DFT results

Task: estimate the ωB97X-D3(BJ) result for gaseous BH3(NCMe)⁺ (doublet, cation of: (acetonitrile)trihydridoboron).
Answer: largest ∠H–B–N 122 deg